Simulation summary

crystal & system & method & remark & result \\
\hline
(111) face of bare copper & ordered monolayer of the phosphonic acid C4H11O3P (R-PO(OH)2 → RPO3* + H2, R = butyl) & r2SCAN+rVV10 on rev-vdW-DF2 geometries & not checked against measurements; a small difference, which magnifies errors & reaction energy per added molecule (on going from 3.64 to 4.55 per nm², negative if favourable) -2.4 eV \\
amorphous SiO2 with 4.1 OH per nm² & inhibitor layer of HCOOH (bound by HCOOH + OH* → CHO2* + H2O), 1.45 nm² cell & rev-vdW-DF2//r2SCAN+rVV10 & r2SCAN+rVV10 missed its lab check on layers' densities and losses; one patch of a glass that a learned potential made; the slab has a lower form & reaction energy per added molecule (from 0 to 0.7 per nm²) -0.04 eV; reaction energy per added molecule (from 0.7 to 1.4 per nm²) 0.24 eV; reaction energy per added molecule (from 1.4 to 2.1 per nm²) 0.29 eV; reaction energy per added molecule (from 2.1 to 2.8 per nm²) 0.34 eV; reaction energy per added molecule (from 2.8 to 3.4 per nm²) 0.38 eV \\